{"compound": "AlMg2Pt", "space_group": "P6_3/mmc", "method": "DFT (PBEsol)", "lowest optical phonon at the zone centre (negative if imaginary) [cm⁻¹]": 73.28}